{"compound": "LiCuI2", "space_group": "I-42d", "method": "r2SCAN+rVV10", "mean Bader basin volume (Li) [Å³]": 4.0, "mean Bader basin volume (Cu) [Å³]": 16.9, "mean Bader basin volume (I) [Å³]": 47.8}
{"compound": "GdTiGe", "space_group": "P4/nmm", "method": "r2SCAN meta-GGA", "mean Bader basin volume (Gd) [Å³]": 20.7, "mean Bader basin volume (Ti) [Å³]": 14.0, "mean Bader basin volume (Ge) [Å³]": 29.7}
{"compound": "K2UI8", "space_group": "C2/m", "method": "r2SCAN+rVV10", "mean Bader basin volume (K) [Å³]": 23.0, "mean Bader basin volume (U) [Å³]": 21.7, "mean Bader basin volume (I) [Å³]": 52.7}
{"compound": "CuTi2O2(PO4)2", "space_group": "P21/c", "method": "r2SCAN meta-GGA", "mean Bader basin volume (Cu) [Å³]": 9.9, "mean Bader basin volume (Ti) [Å³]": 7.2, "mean Bader basin volume (P) [Å³]": 2.7, "mean Bader basin volume (O) [Å³]": 14.6}
{"compound": "In6SnBi2", "space_group": "Amm2", "method": "r2SCAN+rVV10", "mean Bader basin volume (In) [Å³]": 27.2, "mean Bader basin volume (Sn) [Å³]": 29.4, "mean Bader basin volume (Bi) [Å³]": 34.1}
{"compound": "Sr2Ca6Mg", "space_group": "C2/m", "method": "r2SCAN meta-GGA", "mean Bader basin volume (Sr) [Å³]": 30.5, "mean Bader basin volume (Ca) [Å³]": 44.0, "mean Bader basin volume (Mg) [Å³]": 65.1}
{"compound": "VFe5Si2", "space_group": "R-3m", "method": "r2SCAN meta-GGA", "mean Bader basin volume (V) [Å³]": 8.7, "mean Bader basin volume (Fe) [Å³]": 10.9, "mean Bader basin volume (Si) [Å³]": 11.9}
{"compound": "La5In2Ge2", "space_group": "Cmce", "method": "r2SCAN meta-GGA", "mean Bader basin volume (La) [Å³]": 26.4, "mean Bader basin volume (In) [Å³]": 41.9, "mean Bader basin volume (Ge) [Å³]": 32.0}
{"compound": "In2Sn2S3", "space_group": "C2/c", "method": "r2SCAN+rVV10", "mean Bader basin volume (In) [Å³]": 25.6, "mean Bader basin volume (Sn) [Å³]": 22.6, "mean Bader basin volume (S) [Å³]": 26.1}
{"compound": "La3SbTe2", "space_group": "P-3m1", "method": "r2SCAN+rVV10", "mean Bader basin volume (La) [Å³]": 24.7, "mean Bader basin volume (Sb) [Å³]": 43.9, "mean Bader basin volume (Te) [Å³]": 43.3}
{"compound": "C14H8ClCuN5O4", "space_group": "Cc", "method": "r2SCAN+rVV10", "mean Bader basin volume (Cu) [Å³]": 10.7, "mean Bader basin volume (C) [Å³]": 9.9, "mean Bader basin volume (O) [Å³]": 16.8, "mean Bader basin volume (N) [Å³]": 16.2, "mean Bader basin volume (H) [Å³]": 5.9, "mean Bader basin volume (Cl) [Å³]": 5.4}
{"compound": "C15H13ClN2O3", "space_group": "P-1", "method": "r2SCAN+rVV10", "mean Bader basin volume (C) [Å³]": 9.8, "mean Bader basin volume (H) [Å³]": 4.8, "mean Bader basin volume (O) [Å³]": 17.6, "mean Bader basin volume (N) [Å³]": 13.3, "mean Bader basin volume (Cl) [Å³]": 35.6}
{"compound": "AuS2Cl2", "space_group": "P-1", "method": "r2SCAN+rVV10", "mean Bader basin volume (Au) [Å³]": 20.5, "mean Bader basin volume (S) [Å³]": 23.9, "mean Bader basin volume (Cl) [Å³]": 28.7}
{"compound": "TlMgIn2Br5", "space_group": "Cmc2_1", "method": "r2SCAN+rVV10", "mean Bader basin volume (Tl) [Å³]": 33.7, "mean Bader basin volume (Mg) [Å³]": 6.0, "mean Bader basin volume (In) [Å³]": 30.4, "mean Bader basin volume (Br) [Å³]": 37.5}
{"compound": "SrMgPd", "space_group": "P-62m", "method": "r2SCAN meta-GGA", "mean Bader basin volume (Sr) [Å³]": 20.2, "mean Bader basin volume (Mg) [Å³]": 11.5, "mean Bader basin volume (Pd) [Å³]": 43.1}
{"compound": "Sr2Au2Pb", "space_group": "Cmmm", "method": "r2SCAN meta-GGA", "mean Bader basin volume (Sr) [Å³]": 19.9, "mean Bader basin volume (Au) [Å³]": 30.0, "mean Bader basin volume (Pb) [Å³]": 43.2}
{"compound": "Ca3Au2Zn", "space_group": "P4/mmm", "method": "r2SCAN meta-GGA", "mean Bader basin volume (Ca) [Å³]": 14.3, "mean Bader basin volume (Au) [Å³]": 34.0, "mean Bader basin volume (Zn) [Å³]": 31.7}
{"compound": "GdOs2Si2", "space_group": "I4/mmm", "method": "r2SCAN meta-GGA", "mean Bader basin volume (Gd) [Å³]": 16.3, "mean Bader basin volume (Os) [Å³]": 21.6, "mean Bader basin volume (Si) [Å³]": 12.4}
{"compound": "BaIrSn5", "space_group": "P4/mmm", "method": "r2SCAN meta-GGA", "mean Bader basin volume (Ba) [Å³]": 24.3, "mean Bader basin volume (Ir) [Å³]": 24.6, "mean Bader basin volume (Sn) [Å³]": 26.9}
{"compound": "Sr2HfO4", "space_group": "Pbam", "method": "r2SCAN meta-GGA", "mean Bader basin volume (Sr) [Å³]": 16.4, "mean Bader basin volume (Hf) [Å³]": 10.4, "mean Bader basin volume (O) [Å³]": 15.2}
{"compound": "BaMg9Au3", "space_group": "C2/m", "method": "r2SCAN meta-GGA", "mean Bader basin volume (Ba) [Å³]": 29.0, "mean Bader basin volume (Mg) [Å³]": 12.1, "mean Bader basin volume (Au) [Å³]": 48.4}
{"compound": "CuAg12Au5", "space_group": "C2/m", "method": "r2SCAN meta-GGA", "mean Bader basin volume (Cu) [Å³]": 13.3, "mean Bader basin volume (Ag) [Å³]": 16.3, "mean Bader basin volume (Au) [Å³]": 19.5}
{"compound": "Zr3Ru2Ga4", "space_group": "C2/m", "method": "r2SCAN meta-GGA", "mean Bader basin volume (Zr) [Å³]": 15.0, "mean Bader basin volume (Ru) [Å³]": 20.3, "mean Bader basin volume (Ga) [Å³]": 18.0}
{"compound": "C4H10N4O2", "space_group": "P-1", "method": "r2SCAN+rVV10", "mean Bader basin volume (C) [Å³]": 5.9, "mean Bader basin volume (H) [Å³]": 4.2, "mean Bader basin volume (O) [Å³]": 17.1, "mean Bader basin volume (N) [Å³]": 15.2}
{"compound": "Hf2MoAl3", "space_group": "R-3m", "method": "r2SCAN meta-GGA", "mean Bader basin volume (Hf) [Å³]": 16.5, "mean Bader basin volume (Mo) [Å³]": 28.1, "mean Bader basin volume (Al) [Å³]": 14.5}
{"compound": "KPuO(AsO4)", "space_group": "C2/c", "method": "r2SCAN+U", "mean Bader basin volume (K) [Å³]": 19.6, "mean Bader basin volume (Pu) [Å³]": 16.7, "mean Bader basin volume (As) [Å³]": 8.0, "mean Bader basin volume (O) [Å³]": 17.2}
{"compound": "Y4ZrSi3", "space_group": "P-31m", "method": "r2SCAN meta-GGA", "mean Bader basin volume (Y) [Å³]": 18.0, "mean Bader basin volume (Zr) [Å³]": 17.1, "mean Bader basin volume (Si) [Å³]": 31.3}
{"compound": "SrPd2Ag", "space_group": "R-3m", "method": "r2SCAN meta-GGA", "mean Bader basin volume (Sr) [Å³]": 18.5, "mean Bader basin volume (Pd) [Å³]": 21.4, "mean Bader basin volume (Ag) [Å³]": 19.7}
{"compound": "Ag3Hf3S8", "space_group": "R-3m", "method": "r2SCAN meta-GGA", "mean Bader basin volume (Ag) [Å³]": 20.5, "mean Bader basin volume (Hf) [Å³]": 12.4, "mean Bader basin volume (S) [Å³]": 26.2}
{"compound": "La4CN", "space_group": "P2/m", "method": "r2SCAN+rVV10", "mean Bader basin volume (La) [Å³]": 31.6, "mean Bader basin volume (C) [Å³]": 17.7, "mean Bader basin volume (N) [Å³]": 14.9}
{"compound": "CaEu(CN2)Br2", "space_group": "Cm", "method": "r2SCAN meta-GGA", "mean Bader basin volume (Ca) [Å³]": 13.7, "mean Bader basin volume (Eu) [Å³]": 20.1, "mean Bader basin volume (C) [Å³]": 6.3, "mean Bader basin volume (N) [Å³]": 17.8, "mean Bader basin volume (Br) [Å³]": 36.4}
{"compound": "Ba3Sr4Ca", "space_group": "Immm", "method": "r2SCAN meta-GGA", "mean Bader basin volume (Ba) [Å³]": 53.0, "mean Bader basin volume (Sr) [Å³]": 62.3, "mean Bader basin volume (Ca) [Å³]": 67.8}